Calculated properties

Formula & System & Theory & Remark & Result \\
\hline
Si(111) surface with each outermost Si atom capped by one H atom & Cl atom (in Cl3Hf; bonded to Hf; one of 3 alike) of the adsorbed product of the step Si-H* + HfCl4 → Si-HfCl3* + HCl, coverage 0.87 × 10¹⁴ cm⁻² & r2SCAN+rVV10 & the product may have lower forms & bond distance R(Cl–Hf) 2.30 angstrom; height relative to the topmost heavy atom of the surface before adsorption 3.4 angstrom \\
scission of surface-bound Ti(NH)Br into surface-bound TiBr and NH on the N/Ti termination of TiN(100) & - & r2SCAN+rVV10//rev-vdW-DF2 & this method puts whole depositions too far uphill & reaction energy with each species adsorbed separately 2.39 eV \\